DFT results

| Crystal | System | Functional | Remark | Result |
|---|---|---|---|---|
| Si(100)-(2×1):H with one H per dimer atom | etch step F2(g) → F (on a further Si and a further Si) + F (on the site's neighbour Si), with the surface's Si-Si parted (the first reaction of F2 near the Si-Si dimer bond of (*Si)2(*SiH)SiH; biaxially strained by -2%), 1.14 nm² slab model | rev-vdW-DF2//r2SCAN+rVV10 | not checked against measurements | energy change on forming the product from the separated reactants -5.70 eV |
| reaction AlH2(EtCp)* → AlH2* + (EtCp)* on Al-terminated Ni2Al3(10-11) | - | rev-vdW-DF2 | this method puts whole depositions too far uphill; an adsorbate's ring lies on the surface, and has nearly left its metal | reaction energy at infinite separation of the adsorbed species -0.54 eV |
| reaction Co(tmeda)Cl2* → Co(CH3N(CH3)CH2CHN(CH3)CH3)Cl2* + H* on Co/Si-terminated CoSi2(110) | tmeda: tetramethylethylenediamine | optB88-vdW//rev-vdW-DF2 | this method puts whole depositions too far uphill | reaction energy at infinite separation of the adsorbed species 0.12 eV |
| dissociation of adsorbed CO into C and O adatoms on Rh(211) with 5.6 preadsorbed C atoms per nm² | lateral cell area: 1.07 nm² | rev-vdW-DF2 | not checked against measurements; the surface itself rearranges; the layer has a lower arrangement that the search missed | reaction energy at infinite separation of the adsorbed species 1.23 eV |
| reaction Hf(CH3OH)(MeCp)2(NH2)* → Hf(MeCp)2(NH2)* + CH3OH* on Hf/N-terminated HfN(100) | - | r2SCAN+rVV10//rev-vdW-DF2 | this method puts whole depositions too far uphill | reaction energy at infinite separation of the adsorbed species -0.40 eV |
| Al(acac)(CH3)2(a) → Al(CH3)2(a) + acac(a) on ruthenium (10-11) | acac: acetylacetonate | optB88-vdW//rev-vdW-DF2 | this method puts whole depositions too far uphill | reaction energy at infinite separation of the adsorbed species 0.69 eV |
| amorphous La2Si2O7 | reaction Si-O + HCl → Si-Cl + H-O of one molecule with one Si-O bond, at one 1.66 Å bond picked as typical, with the attacked Si bonded to 4 O, and the leaving O to 2 Si at an angle of 118° to the bond | r2SCAN+rVV10 | this method missed its lab check on reaction energies; a learned potential made the glass; other bonds change too; the search is unsure in glasses with a metal; the molecule splits at another bond first | E(product) − E(empty glass) − E(free molecule) 1.26 eV |
| GeSe2 glass | reaction Se-Se + HBr → Se-Br + H-Se of one molecule with one Se-Se bond, at one typical 2.34 Å bond, attacked Se bonded to 1 Se and 1 Ge, leaving Se bonded to 1 Se and 1 Ge at 102° to the bond | r2SCAN+rVV10 | this method missed its lab check on reaction energies; a learned potential made the glass; the attacked bond doesn't fully break | E(product) − E(empty glass) − E(free molecule) 0.34 eV |
| the reaction Al(dmap)Cl* → Al(dmap)* + Cl* on Al-terminated NiAl(100) | dmap: 1-dimethylamino-2-propoxide | RPBE//rev-vdW-DF2 | this method puts whole depositions too far uphill | reaction energy at infinite separation of the adsorbed species -0.29 eV |
| the reaction TaCl* → Ta* + Cl* on Si-terminated TaSi2(10-12) precovered with 5.2 Cl per nm² | 1.53 nm² cell | r2SCAN+rVV10//rev-vdW-DF2 | this method puts whole depositions too far uphill; the layer rearranges into a higher form than its reference, and a lower one may exist; the surface itself rearranges | reaction energy at infinite separation of the adsorbed species 1.82 eV |
| hydroxylated rutile SnO2(110) (4.7 terminal OH nm⁻², 4.7 bridging OH nm⁻²) | reaction O-H* + Sn(OMe)4 → O-Sn(OMe)3* + MeOH (first ligand exchange), lateral cell area of 1.29 nm² | rev-vdW-DF2//r2SCAN+rVV10 | not checked against measurements; sensitive to the slab's thickness | energy of the separated products relative to the separated reactants, at the best site found -0.90 eV |
| Si3H8* → SiH3SiH2SiH2* + H* step on Ni-terminated δ-Ni2Si(100), indexed with b < a < c, at an Cl precoverage of 5.7 nm⁻² | lateral cell area: 1.05 nm² | RPBE//rev-vdW-DF2 | not checked against measurements; an adsorbed state may be short-lived; it may split as it lands; an adsorbate has partly split | reaction energy at infinite separation of the adsorbed species -0.07 eV |
| otherwise H-covered 3C-SiC(001)-2×1 | reaction CH3* + H* → CH2* + H2(g) (elimination from an adsorbed fragment; the group's H leaves with the other site's H) at the two atoms of one dimer (Si-CH3 and Si-H), 1.52 nm² cell | rev-vdW-DF2//r2SCAN+rVV10 | not checked against measurements; a structure isn't fully relaxed; its electronic state is in doubt | reaction energy to the separated products 3.34 eV; desorption energy of the gaseous product 0.05 eV |
| reaction SiH3Cl* → SiH2Cl* + H* on Si-terminated IrSi(011) (axes b < a < c) precovered with 2.5 CH2CHCH2 per nm² | lateral cell area: 1.57 nm² | rev-vdW-DF2 | not checked against measurements | reaction energy at infinite separation of the adsorbed species -2.10 eV |
| the reaction SiC(CH3)(NCH3)2* → Me-amd* + Si* on Co(0001) | Me-amd: N,N'-dimethylacetamidinate | RPBE//rev-vdW-DF2 | not checked against measurements | reaction energy at infinite separation of the adsorbed species -1.13 eV |
| AlN(10-10), with one NH2 on each top Al and one H on each top N | reaction N-AlMeCl* + NH2 → N-AlCl(NH2)* + Me (ligand's substitution by a radical; following N-H* + AlMe2Cl → N-AlMeCl* + CH4; the grafted Al is bonded to one N and one NH2 of the surface), 0.93 nm² cell | RPBE//r2SCAN+rVV10 | not checked against measurements | overall reaction energy ΔE (isolated reactants → isolated products) -1.12 eV; ΔE (separated reactants → adsorbed products, before desorption) -1.04 eV; desorption energy of the gas-phase product -0.08 eV |